Simulation summary

Within G0W0@ωB97X-D3(BJ)//ωB97X-D3(BJ), gaseous Fe(iPr-amd) (name: (N,N'-diisopropylacetamidinato)iron) (remark: not checked against measurements; a ground state's spin is unsure) is found to have a binding energy of the occupied level numbered 43 from the HOMO, degenerate sets counted once of 26.8 eV and a binding energy of the occupied level numbered 44 from the HOMO, degenerate sets counted once of 29.0 eV.